With PBEsol, we obtain for a neutral La-on-Rh antisite (site 2 of 2) in LaRh2P2 (space group P3221) (30-atom cell, from the pure elements) an E$_{form}$ of 2.96 eV. With HSE06, we obtain for the point defect $\mathrm{O_{i}}^{0}$ in CdMgSTe (space group P3m1, no. 156) (36-atom simulation cell, with respect to the elemental phases) (remark: doubtful: it includes the strain energy of another functional's geometry) an E$_{form}$ of -0.73 eV. With r²SCAN+D3(BJ)-ATM, we obtain for the point defect $\mathrm{O_{i}}^{0}$ in In$_2$ScYN$_4$ (space group Cmmm, no. 65) (32-atom simulation cell, with respect to the elemental phases) an E$_{form}$ of 0.22 eV. Calculations on a neutral Cd vacancy in CsCuCdSe2 (space group C2/m) (30-atom cell, from the pure elements) with PBEsol yield an E$_{form}$ of 1.46 eV. With WC, we obtain for the point defect $\mathrm{Va_{Se}}^{0}$ in Zn$_6$S$_3$Se$_2$Te (space group C222, no. 21) (24-atom simulation cell, with respect to the elemental phases) (remark: doubtful: it includes the strain energy of another functional's geometry) an E$_{form}$ of 3.63 eV. Calculations on the point defect $\mathrm{Va_{Ir}}^{0}$ in SnIr$_2$Ba$_2$Si (space group P4mm, no. 99) (24-atom simulation cell, with respect to the elemental phases) with OFR2 (remark: doubtful: it includes the strain energy of another functional's geometry) yield an E$_{form}$ of 1.12 eV. With LDA, we obtain for a neutral Pt vacancy (site 2 of 3) in Pt5PdZn2 (space group Pbam) (32-atom cell, from the pure elements) (remark: doubtful: it includes the strain energy of another functional's geometry) an E$_{form}$ of 2.23 eV. Calculations on the point defect $\mathrm{Va_{Pd}}^{0}$ in InZnPd$_2$ (space group Fm-3m, no. 225) (32-atom simulation cell, with respect to the elemental phases) with r²SCAN+SOC yield an E$_{form}$ of 0.95 eV. With LDA, we obtain for the point defect $\mathrm{In_{Ba}}^{0}$ (site 2 of 2) in WIn$_2$Ba$_3$O$_9$ (space group P-3m1, no. 164) (45-atom simulation cell, with respect to the elemental phases) (remark: doubtful: it includes the strain energy of another functional's geometry) an E$_{form}$ of 5.30 eV. With LDA, we obtain for the point defect $\mathrm{Va_{Si}}^{0}$ (site 11 of 11) in Sn$_2$GeSi$_{11}$ (space group Cm, no. 8) (42-atom simulation cell, with respect to the elemental phases) (remark: doubtful: it includes the strain energy of another functional's geometry) an E$_{form}$ of 3.01 eV. With LDA, we obtain for the point defect $\mathrm{Va_{N}}^{0}$ in CdCsN$_3$O$_6$ (space group R3, no. 146) (33-atom simulation cell, with respect to the elemental phases) (remark: doubtful: it includes the strain energy of another functional's geometry) an E$_{form}$ of 2.01 eV. With PBEsol, we obtain for the point defect $\mathrm{Va_{At}}^{0}$ in CuSr$_2$O$_2$At (space group R-3m, no. 166) (42-atom simulation cell, with respect to the elemental phases) an E$_{form}$ of 3.10 eV. Calculations on a neutral O vacancy (site 4 of 4) in NaNpCO5 (space group Pmn21) (32-atom cell, from the pure elements) with MACE-MPA-0 (machine-learned potential) yield an E$_{form}$ of 4.97 eV. Calculations on the point defect $\mathrm{Va_{Sc}}^{0}$ (next to 4 Pt and 4 Ru) in PtRu$_2$Sc$_3$ (space group P-3m1, no. 164) (36-atom simulation cell, with respect to the elemental phases) with r²SCAN+SOC yield an E$_{form}$ of 4.63 eV. With r²SCAN+D3(BJ), we obtain for the point defect $\mathrm{Va_{S}}^{0}$ (site 6 of 8) in MoWZr$_2$S$_8$ (space group Pm, no. 6) (24-atom simulation cell, with respect to the elemental phases) an E$_{form}$ of 2.43 eV. Calculations on a neutral vanadium-on-titanium antisite defect in TaTiVO$_6$ (space group P4$_2$nm, no. 102) (36-atom simulation cell, with respect to the elemental phases) with r²SCAN+D3(BJ) yield an E$_{form}$ of 2.23 eV.